Simulation summary

| Crystal | System | Functional | Remark | Rise of the departing fragment at 19.3 fs [angstrom] | Rise of the departing fragment at 40.3 fs [angstrom] | Rise of the departing fragment at 66.97 fs [angstrom] | Rise of the departing fragment at 98.47 fs [angstrom] | Rise of the departing fragment at 137.47 fs [angstrom] | Rise of the departing fragment at 183.97 fs [angstrom] |
|---|---|---|---|---|---|---|---|---|---|
| initially bare amorphous HfO2, then modified (added HCl: 5.0 per nm²) | recoil ejection of HfCl3 from the surface, kick along the outward normal to the group HfCl3 as a whole with ligands that it shared with its neighbours, which has 3 Hf-O and 2 Cl-Hf bonds to the surface and whose Hf lies 2.27 Å below the highest atom, 1.19 nm² cell at 0 K, one trajectory after a recoil of 11.77 eV, the departing fragment being the kicked atoms with any ligands that hung on them, less any that have broken away | r2SCAN molecular dynamics | may be off, as the trajectory didn't conserve energy well; a learned potential made the glass | 0.53 | 1.02 | 1.52 | 2.00 | 2.51 | 3.01 |